SrBiSbO$_6$ (No. 163) was studied in r²SCAN, where its mean Bader atomic volume of strontium equals 18.0 Å^3, its mean Bader atomic volume of bismuth equals 12.8 Å^3, its mean Bader atomic volume of antimony equals 9.1 Å^3 and its mean Bader atomic volume of oxygen equals 16.2 Å^3.
Within r²SCAN, HfNb3Ru4 (Pmmm) is found to have a mean Bader atomic volume of hafnium of 12.3 Å^3, a mean Bader atomic volume of niobium of 13.5 Å^3 and a mean Bader atomic volume of ruthenium of 18.9 Å^3.
Within r²SCAN+U, the thallium uranium chloride TlUCl$_6$ (No. 12) is found to have a mean Bader atomic volume of thallium of 33.8 Å^3, a mean Bader atomic volume of uranium of 17.3 Å^3 and a mean Bader atomic volume of chlorine of 33.0 Å^3.
intermetallic Ta$_6$VAl (No. 200) was studied in r²SCAN, where its mean Bader atomic volume of tantalum equals 18.5 Å^3, its mean Bader atomic volume of vanadium equals 12.9 Å^3 and its mean Bader atomic volume of aluminum equals 14.3 Å^3.
intermetallic MgAu$_{12}$Zn$_6$ (No. 148) was studied in r²SCAN, where its mean Bader atomic volume of magnesium equals 5.7 Å^3, its mean Bader atomic volume of gold equals 19.7 Å^3 and its mean Bader atomic volume of zinc equals 11.7 Å^3.
Within r²SCAN, intermetallic NaPdHg (No. 74) is found to have a mean Bader atomic volume of sodium of 9.8 Å^3, a mean Bader atomic volume of palladium of 24.5 Å^3 and a mean Bader atomic volume of mercury of 27.7 Å^3.
intermetallic CaNiIn$_4$ (No. 51) was studied in r²SCAN, where its mean Bader atomic volume of calcium equals 15.4 Å^3, its mean Bader atomic volume of nickel equals 16.9 Å^3 and its mean Bader atomic volume of indium equals 25.6 Å^3.
La2PdGe3 (Fmmm) was studied in r²SCAN, where its mean Bader atomic volume of lanthanum equals 22.9 Å^3, its mean Bader atomic volume of palladium equals 23.6 Å^3 and its mean Bader atomic volume of germanium equals 23.4 Å^3.
intermetallic Sc$_2$Ru$_3$Sn (No. 65) was studied in r²SCAN, where its mean Bader atomic volume of scandium equals 9.8 Å^3, its mean Bader atomic volume of ruthenium equals 20.5 Å^3 and its mean Bader atomic volume of tin equals 16.6 Å^3.
Within r²SCAN, MgPtZn2 (Pmmn) is found to have a mean Bader atomic volume of magnesium of 5.3 Å^3, a mean Bader atomic volume of platinum of 24.9 Å^3 and a mean Bader atomic volume of zinc of 14.6 Å^3.
Rb$_2$Zr(PO$_4$)$_2$ (No. 147) was studied in r²SCAN, where its mean Bader atomic volume of rubidium equals 26.7 Å^3, its mean Bader atomic volume of zirconium equals 10.0 Å^3, its mean Bader atomic volume of phosphorus equals 2.7 Å^3 and its mean Bader atomic volume of oxygen equals 17.2 Å^3.
intermetallic Sc$_3$Zn$_3$In$_2$ (No. 63) was studied in r²SCAN, where its mean Bader atomic volume of scandium equals 13.3 Å^3, its mean Bader atomic volume of zinc equals 22.1 Å^3 and its mean Bader atomic volume of indium equals 26.8 Å^3.
Within r²SCAN, the platinum gallium arsenide Pt$_3$Ga$_2$As (No. 63) is found to have a mean Bader atomic volume of platinum of 20.4 Å^3, a mean Bader atomic volume of gallium of 12.7 Å^3 and a mean Bader atomic volume of arsenic of 16.1 Å^3.
SrLaCuRuO$_6$ (No. 7) was studied in r²SCAN+U, where its mean Bader atomic volume of strontium equals 15.4 Å^3, its mean Bader atomic volume of lanthanum equals 17.6 Å^3, its mean Bader atomic volume of copper equals 8.6 Å^3, its mean Bader atomic volume of ruthenium equals 9.6 Å^3 and its mean Bader atomic volume of oxygen equals 12.0 Å^3.
C$_{12}$H$_{11}$Br$_4$NO$_2$ (No. 4) was studied in r²SCAN+rVV10, where its mean Bader atomic volume of carbon equals 7.8 Å^3, its mean Bader atomic volume of hydrogen equals 6.5 Å^3, its mean Bader atomic volume of oxygen equals 13.3 Å^3, its mean Bader atomic volume of nitrogen equals 22.4 Å^3 and its mean Bader atomic volume of bromine equals 34.2 Å^3.
Within r²SCAN, LaMgPdSi2 (I-4m2) is found to have a mean Bader atomic volume of lanthanum of 21.8 Å^3, a mean Bader atomic volume of magnesium of 5.8 Å^3, a mean Bader atomic volume of palladium of 23.1 Å^3 and a mean Bader atomic volume of silicon of 22.9 Å^3.
the potassium uranium titanium telluride KUTiTe$_5$ (No. 51) was studied in r²SCAN+rVV10, where its mean Bader atomic volume of potassium equals 23.8 Å^3, its mean Bader atomic volume of uranium equals 21.8 Å^3, its mean Bader atomic volume of titanium equals 10.9 Å^3 and its mean Bader atomic volume of tellurium equals 40.2 Å^3.
tetragonal lanthanum vanadate (No. 141) was studied in r²SCAN, where its mean Bader atomic volume of lanthanum equals 17.9 Å^3, its mean Bader atomic volume of vanadium equals 7.6 Å^3 and its mean Bader atomic volume of oxygen equals 16.4 Å^3.
Within r²SCAN, intermetallic Ca$_2$PtSn (No. 11) is found to have a mean Bader atomic volume of calcium of 15.7 Å^3, a mean Bader atomic volume of platinum of 38.3 Å^3 and a mean Bader atomic volume of tin of 39.6 Å^3.
intermetallic CaLaAu$_2$ (No. 38) was studied in r²SCAN, where its mean Bader atomic volume of calcium equals 14.7 Å^3, its mean Bader atomic volume of lanthanum equals 23.7 Å^3 and its mean Bader atomic volume of gold equals 33.8 Å^3.
ordered CaSn$_{0.5}$Ge$_{0.5}$Se$_2$ (No. 10) was studied in r²SCAN+rVV10, where its mean Bader atomic volume of calcium equals 13.9 Å^3, its mean Bader atomic volume of tin equals 22.6 Å^3, its mean Bader atomic volume of germanium equals 19.3 Å^3 and its mean Bader atomic volume of selenium equals 33.7 Å^3.
Within r²SCAN+rVV10, Ti$_2$Se$_2$S (No. 166) is found to have a mean Bader atomic volume of titanium of 9.6 Å^3, a mean Bader atomic volume of selenium of 28.0 Å^3 and a mean Bader atomic volume of sulfur of 20.5 Å^3.
the radium hafnium sulfide Ra$_2$HfS$_4$ (No. 139) was studied in r²SCAN+rVV10, where its mean Bader atomic volume of radium equals 31.3 Å^3, its mean Bader atomic volume of hafnium equals 11.8 Å^3 and its mean Bader atomic volume of sulfur equals 31.1 Å^3.
intermetallic Mg$_3$PdBi (No. 11) was studied in r²SCAN, where its mean Bader atomic volume of magnesium equals 7.7 Å^3, its mean Bader atomic volume of palladium equals 38.1 Å^3 and its mean Bader atomic volume of bismuth equals 47.9 Å^3.
Within r²SCAN+U, the strontium vanadium oxide Sr$_{16}$V$_8$O$_{31}$ (No. 1) is found to have a mean Bader atomic volume of strontium of 16.4 Å^3, a mean Bader atomic volume of vanadium of 7.2 Å^3 and a mean Bader atomic volume of oxygen of 13.8 Å^3.
Y$_4$PTeSe$_2$ (No. 10) was studied in r²SCAN+rVV10, where its mean Bader atomic volume of yttrium equals 16.1 Å^3, its mean Bader atomic volume of phosphorus equals 31.4 Å^3, its mean Bader atomic volume of tellurium equals 37.8 Å^3 and its mean Bader atomic volume of selenium equals 32.5 Å^3.
Within r²SCAN+rVV10, As2Se2S (R-3m) is found to have a mean Bader atomic volume of arsenic of 16.6 Å^3, a mean Bader atomic volume of selenium of 28.3 Å^3 and a mean Bader atomic volume of sulfur of 20.8 Å^3.
Within r²SCAN+rVV10, C$_6$H$_6$MnO$_6$S (No. 62) is found to have a mean Bader atomic volume of manganese of 9.7 Å^3, a mean Bader atomic volume of hydrogen of 3.4 Å^3, a mean Bader atomic volume of carbon of 9.2 Å^3, a mean Bader atomic volume of oxygen of 16.2 Å^3 and a mean Bader atomic volume of sulfur of 24.2 Å^3.
Within r²SCAN+rVV10, Rb$_3$SbSe$_3$ (No. 198) is found to have a mean Bader atomic volume of rubidium of 29.6 Å^3, a mean Bader atomic volume of antimony of 34.8 Å^3 and a mean Bader atomic volume of selenium of 44.4 Å^3.
Within r²SCAN, intermetallic Ho$_3$Ag$_3$Ga$_8$ (No. 71) is found to have a mean Bader atomic volume of holmium of 17.1 Å^3, a mean Bader atomic volume of silver of 19.4 Å^3 and a mean Bader atomic volume of gallium of 18.7 Å^3.
CaCl2-type calcium bromide was studied in r²SCAN+rVV10, where its mean Bader atomic volume of calcium equals 13.8 Å^3 and its mean Bader atomic volume of bromine equals 41.0 Å^3.
the magnesium nickel antimonide MgNi$_4$Sb (No. 216) was studied in r²SCAN, where its mean Bader atomic volume of magnesium equals 5.3 Å^3, its mean Bader atomic volume of nickel equals 13.2 Å^3 and its mean Bader atomic volume of antimony equals 20.9 Å^3.